First-principles data

AlN, titanium on the aluminum site neighboring yttrium on the aluminum site, charge -1, spin 1, about Cs symmetry, nucleus: Al with 4 N at 1.83 to 1.91 Å, 3.17 Å from the atom with the most spin, mean of 2 alike; DD-PBE0 on HSE06 geometries; aluminum-27 nuclear quadrupole coupling eQV_zz/h: -3.93 MHz; spin density integrated over the atom's Voronoi cell: 0.010 electrons